Relaxed structures from a DFT study of the etch step (*O)3Si(OH) + HF(g) + H2O(g) → (*O)3SiF + H2O(g) + H2O(g) (HF replacing OH, with H2O as the proton's relay) on amorphous SiO2 with 2.1 OSiMe3 and 2.1 OH per nm²

They can include metastable forms, forms that only their symmetry keeps from distorting, and reference structures, such as a clean host or a free molecule. Many lattices were held, and may come from another functional. Learned potentials proposed many of the starting structures, and made any amorphous part.

A slab (9 C, 1 F, 39 H, 61 O and 32 Si atoms), relaxed in r2SCAN+rVV10 with the first 34 atoms held:
142
Lattice="12.0481 0 0 -0.1842 12.0409 0 0 0 27.5" pbc="T T F"
H 6.495 8.504 6
H 1.397 2.37 6.221
H 5.891 4.253 6.189
H 11.44 11.547 6.235
O 0.269 11.591 6.618
O 0.771 2.226 6.933
O 8.161 3.645 7.092
H 10.633 4.226 7.212
Si 6.606 3.958 7.436
Si 6.571 8.685 7.449
Si 0.771 0.764 7.654
O 7.192 10.182 7.743
H 2.94 4.14 7.884
Si 9.444 3.98 8.027
O 5.941 2.668 8.148
O 7.549 7.546 8.092
O 5.076 8.57 8.086
O 2.237 0.405 8.21
O 6.488 5.182 8.481
O 9.145 0.083 8.704
O 11.695 0.874 8.784
O 9.067 5.368 8.81
O 3.884 10.753 8.875
O 9.703 2.679 8.951
Si 7.654 6.183 8.968
Si 7.948 10.878 9
Si 3.326 0.06 9.347
Si 10.2 1.178 9.301
Si 4.285 9.267 9.312
O 8.806 9.659 9.647
O 2.968 8.441 9.835
O 6.863 11.426 10.101
O 5.329 9.28 10.562
O 2.308 11.819 10.685
Si 3.015 4.295 9.33
O 3.017 5.892 9.447
O 4.474 1.163 9.661
Si 5.366 2.515 9.668
O 4.386 3.747 9.992
O 1.808 3.596 10.161
O 7.329 6.424 10.539
Si 2.853 7.015 10.565
O 6.538 2.621 10.802
O 10.336 1.087 10.908
Si 9.204 9.476 11.211
O 1.41 6.78 11.266
O 10.69 10.01 11.473
O 11.739 3.251 11.563
O 4.144 7.017 11.565
Si 1.307 3.312 11.68
O 9.007 7.967 11.727
Si 7.096 11.481 11.699
O 9.049 3.165 11.783
Si 10.459 2.345 11.937
Si 4.959 8.395 11.904
Si 7.608 2.439 12.01
Si 7.663 7.084 11.972
Si 2.016 0.288 12.144
O 7.924 0.856 12.088
O 8.183 10.365 12.097
O 1.98 1.923 12.225
O 0.328 11.821 12.378
O 6.406 7.997 12.497
O 1.696 4.579 12.649
Si 1.167 6.126 12.739
O 5.831 11.26 12.678
O 3.946 9.237 12.835
Si 11.406 10.611 12.793
O 7.942 6.051 13.178
O 11.7 6.165 13.321
O 2.772 11.621 13.27
O 10.723 1.826 13.436
O 0.225 9.367 13.354
O 7.122 2.809 13.515
O 1.951 7.193 13.701
O 10.292 11.248 13.814
Si 3.369 10.263 13.947
Si 1.151 8.475 14.348
H 8.025 10.383 14.315
Si 5.953 11.237 14.328
Si 10.278 0.698 14.503
Si 8.261 6.406 14.749
O 6.195 0.715 14.82
Si 7.327 1.854 14.839
O 9.737 7.08 14.815
O 7.177 10.255 14.764
O 8.738 1.053 14.879
Si 11.253 6.549 14.864
H 7.089 8.349 14.891
O 2.278 9.501 14.88
O 4.592 10.626 14.926
O 7.187 7.488 15.339
O 0.129 7.804 15.404
H 4.552 4.479 15.608
H 7.74 4.345 15.715
O 8.314 5.129 15.699
O 11.178 0.737 15.824
O 11.494 5.285 15.803
O 7.08 2.793 16.121
H 10.548 9.641 16.135
H 4.082 1.559 16.413
H 0.554 2.595 16.61
C 4.969 4.637 16.609
H 5.631 5.507 16.562
H 1.934 3.699 16.679
H 9.076 10.483 16.674
H 1.281 10.946 16.745
C 10.12 10.263 16.925
H 6.97 8.311 16.954
Si 5.841 3.11 17.227
C 1.013 3.401 17.19
Si 11.064 11.84 17.212
C 4.661 1.684 17.332
H 4.136 4.886 17.275
Si 11.902 4.844 17.351
H 5.181 0.745 17.537
F 6.85 11.354 17.493
C 0.814 11.524 17.548
H 6.828 10.39 17.565
H 1.555 0.419 17.651
H 9.771 3.642 17.7
H 1.626 6.554 17.676
O 6.734 8.841 17.743
H 10.104 9.666 17.843
H 5.826 8.593 17.947
H 3.954 1.872 18.148
H 1.291 2.999 18.17
C 10.324 4.42 18.231
C 0.706 6.27 18.196
H 0.065 7.156 18.237
H 9.42 1.013 18.328
H 9.679 5.303 18.278
H 0.94 10.956 18.476
C 10.454 0.762 18.585
H 7.412 4.248 18.747
H 10.992 1.689 18.796
C 6.693 3.429 18.842
H 7.234 2.542 19.184
H 0.97 6.001 19.224
H 10.503 4.077 19.255
H 10.429 0.169 19.505
H 5.97 3.701 19.617

A slab (9 C, 1 F, 39 H, 61 O and 32 Si atoms), relaxed in r2SCAN+rVV10 with the first 34 atoms held:
142
Lattice="12.0481 0 0 -0.1842 12.0409 0 0 0 27.5" pbc="T T F"
H 6.495 8.504 6
H 1.397 2.37 6.221
H 5.891 4.253 6.189
H 11.44 11.547 6.235
O 0.269 11.591 6.618
O 0.771 2.226 6.933
O 8.161 3.645 7.092
H 10.633 4.226 7.212
Si 6.606 3.958 7.436
Si 6.571 8.685 7.449
Si 0.771 0.764 7.654
O 7.192 10.182 7.743
H 2.94 4.14 7.884
Si 9.444 3.98 8.027
O 5.941 2.668 8.148
O 7.549 7.546 8.092
O 5.076 8.57 8.086
O 2.237 0.405 8.21
O 6.488 5.182 8.481
O 9.145 0.083 8.704
O 11.695 0.874 8.784
O 9.067 5.368 8.81
O 3.884 10.753 8.875
O 9.703 2.679 8.951
Si 7.654 6.183 8.968
Si 7.948 10.878 9
Si 3.326 0.06 9.347
Si 10.2 1.178 9.301
Si 4.285 9.267 9.312
O 8.806 9.659 9.647
O 2.968 8.441 9.835
O 6.863 11.426 10.101
O 5.329 9.28 10.562
O 2.308 11.819 10.685
Si 3.013 4.293 9.33
O 3.008 5.89 9.45
O 4.473 1.162 9.661
Si 5.362 2.516 9.664
O 4.387 3.75 9.991
O 1.811 3.58 10.155
O 7.317 6.445 10.525
Si 2.849 7.015 10.569
O 6.541 2.613 10.788
O 10.339 1.096 10.908
Si 9.2 9.485 11.218
O 1.407 6.772 11.274
O 10.663 10.058 11.519
O 11.748 3.256 11.566
O 4.147 7.015 11.562
Si 1.318 3.307 11.68
O 9.014 7.973 11.719
Si 7.094 11.492 11.699
O 9.043 3.175 11.776
Si 10.457 2.361 11.932
Si 4.969 8.386 11.906
Si 7.606 2.442 11.997
Si 7.672 7.082 11.96
Si 2.02 0.283 12.144
O 7.936 0.859 12.084
O 8.16 10.355 12.114
O 1.986 1.917 12.229
O 0.334 11.824 12.409
O 6.418 7.992 12.503
O 1.73 4.571 12.64
O 5.833 11.284 12.688
Si 1.181 6.11 12.751
Si 11.396 10.633 12.845
O 3.97 9.227 12.852
O 7.97 6.004 13.104
O 2.788 11.602 13.246
O 10.703 1.849 13.434
O 11.726 6.089 13.36
O 0.188 9.365 13.391
O 7.078 2.802 13.488
O 1.951 7.204 13.691
O 10.327 11.295 13.902
Si 3.366 10.249 13.951
H 7.881 10.216 14.114
Si 5.93 11.262 14.333
Si 1.138 8.464 14.361
Si 10.271 0.762 14.544
Si 8.308 6.252 14.693
Si 7.297 1.895 14.834
O 9.728 7.05 14.769
O 7.2 10.336 14.797
O 6.185 0.727 14.87
O 8.718 1.108 14.905
H 4.118 2.811 14.925
H 4.741 4.471 14.881
Si 11.243 6.51 14.884
O 2.265 9.5 14.877
O 4.577 10.649 14.931
H 6.957 8.015 15.161
H 1.933 0.335 15.282
O 8.558 4.865 15.44
O 7.136 7.103 15.415
O 0.135 7.756 15.407
C 4.357 3.684 15.54
H 7.877 4.239 15.742
O 11.091 0.913 15.902
O 11.435 5.282 15.887
H 3.42 4.05 15.973
O 7.03 2.827 16.121
H 11.41 10.023 16.063
C 1.822 0.633 16.327
H 2.009 1.711 16.376
H 8.043 10.911 16.428
H 2.606 0.129 16.901
Si 5.577 3.277 16.887
Si 0.128 0.224 16.969
C 11.647 10.445 17.041
H 8.657 0.166 17.126
H 10.234 2.9 17.315
H 6.345 5.608 17.29
O 8.248 11.285 17.304
H 4.892 0.944 17.361
H 0.451 9.89 17.446
Si 11.349 5.103 17.544
H 1.384 3.759 17.575
H 10.78 10.252 17.681
H 9.101 4.162 17.812
C 5.022 1.862 17.939
C 5.998 4.77 17.9
H 1.718 5.473 17.852
H 9.826 7.019 17.939
C 10.113 3.778 17.954
H 6.842 11.056 18.046
C 1.026 4.658 18.088
H 11.513 7.526 18.087
C 10.813 6.716 18.305
H 4.064 2.099 18.414
H 5.109 5.108 18.443
F 5.959 10.868 18.359
H 6.767 4.54 18.644
C 11.915 0.947 18.658
H 5.738 1.64 18.736
H 0.151 1.998 18.728
H 10.873 0.85 18.979
H 10.215 3.461 18.996
H 1.081 4.474 19.166
H 0.478 0.386 19.373
H 10.74 6.618 19.393

A slab (9 C, 1 F, 35 H, 59 O and 32 Si atoms), relaxed in r2SCAN+rVV10 with the first 34 atoms held:
136
Lattice="12.0481 0 0 -0.1842 12.0409 0 0 0 27.5" pbc="T T F"
H 6.495 8.504 6
H 1.397 2.37 6.221
H 5.891 4.253 6.189
H 11.44 11.547 6.235
O 0.269 11.591 6.618
O 0.771 2.226 6.933
O 8.161 3.645 7.092
H 10.633 4.226 7.212
Si 6.606 3.958 7.436
Si 6.571 8.685 7.449
Si 0.771 0.764 7.654
O 7.192 10.182 7.743
H 2.94 4.14 7.884
Si 9.444 3.98 8.027
O 5.941 2.668 8.148
O 7.549 7.546 8.092
O 5.076 8.57 8.086
O 2.237 0.405 8.21
O 6.488 5.182 8.481
O 9.145 0.083 8.704
O 11.695 0.874 8.784
O 9.067 5.368 8.81
O 3.884 10.753 8.875
O 9.703 2.679 8.951
Si 7.654 6.183 8.968
Si 7.948 10.878 9
Si 3.326 0.06 9.347
Si 10.2 1.178 9.301
Si 4.285 9.267 9.312
O 8.806 9.659 9.647
O 2.968 8.441 9.835
O 6.863 11.426 10.101
O 5.329 9.28 10.562
O 2.308 11.819 10.685
Si 3.011 4.295 9.33
O 3.02 5.892 9.45
O 4.474 1.161 9.662
Si 5.362 2.515 9.665
O 4.378 3.743 9.993
O 1.798 3.603 10.159
O 7.306 6.449 10.524
Si 2.856 7.016 10.567
O 6.536 2.621 10.794
O 10.332 1.093 10.908
Si 9.201 9.476 11.213
O 1.415 6.784 11.272
O 10.683 10.022 11.465
O 11.737 3.25 11.579
O 4.145 7.02 11.57
Si 1.305 3.317 11.681
O 9.014 7.962 11.715
Si 7.112 11.476 11.703
O 9.041 3.169 11.786
Si 10.451 2.347 11.943
Si 4.971 8.39 11.908
Si 7.603 2.44 12.002
Si 7.674 7.079 11.96
Si 2.004 0.297 12.133
O 7.925 0.858 12.085
O 8.173 10.349 12.097
O 1.987 1.93 12.223
O 0.312 11.844 12.352
O 6.41 7.974 12.525
O 1.702 4.58 12.651
Si 1.169 6.125 12.742
O 5.847 11.268 12.702
Si 11.405 10.624 12.779
O 3.967 9.239 12.851
O 7.98 5.978 13.086
O 11.7 6.16 13.312
O 0.255 9.385 13.308
O 2.75 11.617 13.259
O 10.697 1.825 13.444
O 7.083 2.799 13.499
O 1.94 7.192 13.715
O 10.321 11.25 13.823
Si 3.342 10.263 13.938
Si 1.133 8.485 14.332
Si 5.893 11.3 14.335
Si 10.253 0.687 14.501
Si 8.345 6.126 14.675
Si 7.321 1.876 14.831
O 9.711 6.999 14.803
F 7.106 10.425 14.848
O 6.155 0.756 14.872
O 8.707 1.045 14.876
H 4.203 3.421 14.883
H 5.24 4.858 14.945
Si 11.253 6.547 14.854
O 2.265 9.499 14.88
O 4.546 10.672 14.928
H 6.775 7.668 15.095
O 8.697 4.714 15.337
O 0.077 7.847 15.373
O 7.125 6.852 15.466
C 4.646 4.167 15.552
H 8.038 4.124 15.742
O 11.128 0.753 15.842
O 11.584 5.314 15.809
H 3.827 4.747 15.99
O 7.093 2.794 16.14
H 10.476 9.666 16.211
H 0.463 2.596 16.7
H 9.012 10.512 16.721
H 1.889 3.633 16.791
H 1.215 10.933 16.757
Si 5.687 3.386 16.881
H 4.484 1.224 16.973
C 10.054 10.306 16.991
Si 11.023 11.875 17.235
C 0.943 3.387 17.284
Si 11.893 4.882 17.377
H 1.528 0.419 17.638
H 6.755 5.49 17.613
C 0.771 11.531 17.558
C 4.814 1.968 17.703
H 9.746 3.704 17.703
H 1.646 6.552 17.707
H 10.041 9.726 17.92
C 6.294 4.632 18.111
H 3.927 2.331 18.234
C 10.271 4.518 18.211
H 9.619 5.397 18.182
C 0.717 6.292 18.225
H 1.175 2.989 18.277
H 0.095 7.192 18.25
H 9.424 1.121 18.366
H 5.459 1.469 18.432
H 0.901 10.976 18.493
C 10.451 0.831 18.612
H 5.464 5.009 18.718
H 11.016 1.744 18.812
H 7.031 4.189 18.789
H 10.411 4.236 19.259
H 0.971 6.031 19.257
H 10.418 0.246 19.537

A slab (9 C, 1 F, 35 H, 59 O and 32 Si atoms), relaxed in r2SCAN+rVV10 with the first 34 atoms held:
136
Lattice="12.0481 0 0 -0.1842 12.0409 0 0 0 27.5" pbc="T T F"
H 6.495 8.504 6
H 1.397 2.37 6.221
H 5.891 4.253 6.189
H 11.44 11.547 6.235
O 0.269 11.591 6.618
O 0.771 2.226 6.933
O 8.161 3.645 7.092
H 10.633 4.226 7.212
Si 6.606 3.958 7.436
Si 6.571 8.685 7.449
Si 0.771 0.764 7.654
O 7.192 10.182 7.743
H 2.94 4.14 7.884
Si 9.444 3.98 8.027
O 5.941 2.668 8.148
O 7.549 7.546 8.092
O 5.076 8.57 8.086
O 2.237 0.405 8.21
O 6.488 5.182 8.481
O 9.145 0.083 8.704
O 11.695 0.874 8.784
O 9.067 5.368 8.81
O 3.884 10.753 8.875
O 9.703 2.679 8.951
Si 7.654 6.183 8.968
Si 7.948 10.878 9
Si 3.326 0.06 9.347
Si 10.2 1.178 9.301
Si 4.285 9.267 9.312
O 8.806 9.659 9.647
O 2.968 8.441 9.835
O 6.863 11.426 10.101
O 5.329 9.28 10.562
O 2.308 11.819 10.685
Si 3.01 4.292 9.328
O 3.007 5.89 9.455
O 4.469 1.164 9.66
Si 5.36 2.516 9.661
O 4.379 3.747 9.991
O 1.801 3.586 10.149
O 7.297 6.472 10.511
Si 2.851 7.018 10.568
O 6.538 2.622 10.775
O 10.342 1.102 10.908
Si 9.184 9.489 11.225
O 1.407 6.782 11.276
O 10.654 10.048 11.528
O 11.738 3.273 11.567
O 4.136 7.023 11.574
Si 1.307 3.309 11.671
O 9.012 7.97 11.729
Si 7.1 11.498 11.707
O 9.034 3.181 11.758
Si 10.445 2.371 11.928
Si 4.98 8.385 11.912
Si 7.594 2.456 11.994
Si 7.677 7.075 11.951
Si 2.002 0.287 12.135
O 7.93 0.875 12.079
O 8.144 10.353 12.103
O 1.976 1.92 12.222
O 0.315 11.832 12.378
O 6.41 7.941 12.532
O 1.732 4.57 12.637
Si 1.189 6.108 12.742
O 5.832 11.313 12.704
Si 11.379 10.651 12.841
O 3.997 9.233 12.874
O 8.004 5.91 12.999
O 2.75 11.598 13.252
O 10.705 1.861 13.428
O 11.732 6.082 13.359
O 0.195 9.394 13.397
O 7.038 2.849 13.461
O 1.937 7.2 13.704
Si 3.365 10.263 13.95
O 10.337 11.315 13.91
Si 5.893 11.387 14.341
Si 1.132 8.478 14.351
Si 10.228 0.777 14.527
Si 8.515 5.738 14.525
O 9.109 4.24 14.698
Si 7.305 1.997 14.842
O 9.702 6.823 14.843
O 6.143 0.849 14.851
O 8.684 1.138 14.86
Si 11.281 6.487 14.886
O 2.281 9.483 14.882
F 7.123 10.543 14.858
O 4.554 10.722 14.934
H 4.195 3.182 14.953
H 4.872 4.804 15.127
H 9.914 4.155 15.226
H 6.781 6.8 15.432
O 0.101 7.779 15.397
H 1.606 11.995 15.548
O 7.282 5.988 15.55
C 4.45 3.961 15.68
O 11.065 0.969 15.882
O 11.552 5.249 15.888
H 3.515 4.29 16.145
H 11.091 9.93 16.122
O 7.056 2.874 16.156
C 1.646 0.244 16.591
H 2.011 1.271 16.692
Si 5.651 3.307 16.947
Si 11.897 0.127 17.046
H 4.636 1.038 17.081
C 11.072 10.425 17.094
H 2.099 11.643 17.206
H 10.096 3.013 17.364
H 1.316 3.409 17.437
H 10.031 10.422 17.437
H 9.12 4.459 17.633
Si 11.514 5.052 17.553
C 4.939 1.808 17.796
H 1.905 5.029 17.826
H 6.559 5.445 17.816
H 11.65 9.81 17.79
C 10.055 3.961 17.911
C 1.104 4.309 18.02
H 10.404 7.229 18
C 6.098 4.556 18.249
H 0.107 7.362 18.191
H 4.056 2.088 18.382
C 11.296 6.71 18.369
H 5.664 1.366 18.486
C 11.585 0.907 18.706
H 11.966 1.928 18.771
H 5.204 4.862 18.802
H 10.518 0.927 18.944
H 9.994 3.72 18.977
H 6.798 4.124 18.971
H 1.147 4.045 19.081
H 0.039 0.315 19.479
H 11.18 6.587 19.45
